| crystal | symmetry | method | remark | energy of mixing from MoO3 and WO3 in the P21/m structure [meV/atom] |
|---|---|---|---|---|
| ordered Mo₀.₅W₀.₅O₃ | P-1, No. 2 | DFT-HSE06 | doubtful: it includes the strain energy of another functional's geometry | 3.129 |